- Ba2PtUS6 (space group I4/m): r2SCAN+rVV10 electron effective mass in the ab plane 48 m_e
- NiGeIrO6 (space group P-31c): r2SCAN+U electron effective mass in the ab plane 1.3 m_e, effective mass of electrons along the crystallographic c axis 22 m_e
- CuAuF5 (space group P-1): r2SCAN effective mass m_n* for electrons 26° away from the c axis 1.3 m_e, effective electron mass along a direction 26° from [010] 2.2 m_e
- ZrGeO4 (zirconium orthogermanate) (space group I4_1/amd): r2SCAN electron effective mass in the ab plane 0.96 m_e, effective mass of electrons along the crystallographic c axis 0.51 m_e
- BiGaRh2S6 (space group P2_1/m): r2SCAN m_e* along b 0.52 m_e, effective mass m_n* for electrons 3° away from [101] 0.74 m_e, effective mass m_n* for electrons 9° away from [10−1] 8.4 m_e
- SrAuNpTe3 (space group Cmcm): r2SCAN+rVV10 effective electron mass in the a direction 0.52 m_e, m_e* along b 1.1 m_e, effective mass of electrons along the crystallographic c axis 1.8 m_e
- Ba3Tb2O5Cl2 (space group I4/mmm): r2SCAN electron effective mass in the ab plane 0.55 m_e, effective mass of electrons along the crystallographic c axis 1.5 m_e
- Pu3NH5 (space group C2/c): r2SCAN effective mass m_n* for electrons 2° away from the c axis 2.7 m_e, m_e* along b 4.7 m_e, conduction-band effective mass 2° off the bc-plane normal 11 m_e
- Ba3Al2Se6 (space group C2/c): r2SCAN+rVV10 m_e* along b 0.88 m_e, effective mass of electrons along the crystallographic c axis 0.94 m_e, effective electron mass along a* 2.6 m_e
- LiCu5Br12 (space group C2/m): r2SCAN+rVV10 m_e* along b 2.6 m_e, effective mass of electrons along the crystallographic c axis 6.0 m_e
- TlPb2BrF4 (space group P4/mmm): r2SCAN electron effective mass in the ab plane 0.37 m_e, effective mass of electrons along the crystallographic c axis 0.88 m_e
- Ba3Fe2WO9 (space group P-3m1): r2SCAN+U electron effective mass in the ab plane 3.2 m_e, effective mass of electrons along the crystallographic c axis 7.1 m_e
- YbBiGeO5 (space group Pbca): r2SCAN effective electron mass in the a direction 37 m_e
- C8H4MnO4 (space group P2/c): r2SCAN+rVV10 m_e* along b 3.8 m_e, electron effective mass at 9° from c* 11 m_e, m_e* (9° from [100]) 24 m_e
- Ag2P7 (space group C2/m): r2SCAN electron effective mass at 4° from c* 0.46 m_e, m_e* (4° from [100]) 0.82 m_e, m_e* along b 1.4 m_e
- Ba4O3F2 (space group C2/m): r2SCAN m_e* along b 0.58 m_e, conduction-band effective mass 12° off the bc-plane normal 0.61 m_e, effective mass m_n* for electrons 12° away from the c axis 0.89 m_e
- NaVBr4 (space group P-1): r2SCAN+U+rVV10 effective mass m_n* for electrons 23° away from [1−10] 4.1 m_e, effective mass m_n* for electrons 10° away from [11−1] 10 m_e, effective mass m_n* for electrons 17° away from [111] 19 m_e
- Sr3IrO6 (space group R-3): r2SCAN electron effective mass in the ab plane 5.8 m_e, effective mass of electrons along the crystallographic c axis 6.8 m_e
- Pb2InUS6 (space group R3): r2SCAN+rVV10 electron effective mass in the ab plane 1.9 m_e, effective mass of electrons along the crystallographic c axis 13 m_e
- CsAgVBr6 (space group C2): r2SCAN+U+rVV10 m_e* along b 4.9 m_e, effective electron mass in the a direction 25 m_e
- Mg2NbMoO6 (space group R3): r2SCAN+U electron effective mass in the ab plane 8.5 m_e, effective mass of electrons along the crystallographic c axis 4.2 m_e
- K3TlBr4 (space group I4/mmm): r2SCAN+rVV10 electron effective mass in the ab plane 0.36 m_e, effective mass of electrons along the crystallographic c axis 2.1 m_e
- CmCl3 (space group P63/m): r2SCAN electron effective mass in the ab plane 46 m_e
- C8H18Si2 (space group P2_1/c): r2SCAN+rVV10 effective mass m_n* for electrons 19° away from [10−1] 2.3 m_e, m_e* along b 2.6 m_e, effective mass m_n* for electrons 7° away from [101] 4.9 m_e